an O vacancy near the amorphous SiO2/β-Ga2O3(-201) interface (3.0 Å into the amorphous SiO2 from interface 1, at a site bonded to 2 Si) was studied in hybrid DFT (HSE06) (remark: one site in one model; shallow levels aren't counted), where its stable charge state q for E_F at valence-band maximum of β-Ga2O3 equals 2 e and its favoured charge state q at E_F = E_CBM of β-Ga2O3 equals 0.00 e.

Within HISS, an O vacancy with added NH near the interface of amorphous Al2O3 on β-Ga2O3(-201) (1.1 Å into the amorphous Al2O3 from interface 1) (remark: one site in one model; shallow levels aren't counted; the passivant doesn't stay bonded at the defect; includes a wider rearrangement of the stack; a more oxidized form may be more stable; a charge that is stable in HSE06 wasn't tried in r2SCAN) is found to have a stable charge state q for E_F at valence-band maximum of β-Ga2O3 of 6 e and a favoured charge state q at E_F = E_CBM of β-Ga2O3 of 0.00 e.